Simulation summary

Formula	Space group	Theory	λ_dip (reflectance) [nm]	Reflectivity at the dip wavelength [%]
La2RuRhP2O2	P-4m2	r²SCAN	450	34
YRhSi	Pnma	r²SCAN	650	42
Co3NiSi8	Pm-3m	r²SCAN	660	22
Ba2RuPtP	P4/nmm	r²SCAN+rVV10	650	31
BaIr2P2	I4/mmm	r²SCAN	460	33
LaYMg	I4mm	r²SCAN	690	58
ScRh3B2	P6/mmm	r²SCAN	470	41
Tm6FeSb2	P-62m	r²SCAN+rVV10	440	38
Cu3InS4	I-42m	r²SCAN	610	2
γ-Ni2Zn11	-	r²SCAN	410	62
Mg3RhAg2	P-3m1	r²SCAN	530	58
CaRu3B2	P6/mmm	r²SCAN	420	36
CaAs2	Cmcm	r²SCAN	420	34
TaWFe4	F-43m	r²SCAN	700	56
NbFe4Pt	F-43m	r²SCAN	400	50
CoNiGa2	P4/mmm	r²SCAN	560	38
PuAm2O6	P-3m1	r²SCAN+U	610	7
CaInTe2	P4/mmm	r²SCAN+rVV10	400	27
ZrRu4Ga3	R-3m	r²SCAN	390	42
ErPtSn	P-62m	r²SCAN	450	40
Hf4Ir3Zn	I4/mmm	r²SCAN	400	37
Ti6MnSe2	P-62m	r²SCAN	480	50
CuGaAl6	P4/mmm	r²SCAN	700	80
Ti4NbMn5	P4/mmm	r²SCAN	580	50